Computed values

Crystal & Symmetry & Method & Static dielectric constant κ & experiment \\
\hline
alpha-sodium molybdate & - & GGA-PBEsol & 6.4 & static permittivity = 4.1 (ceramic, microwave, 13.394 GHz) \\
Li2ZrMoO6 & R3 & GGA-PBE & 36.7 & - \\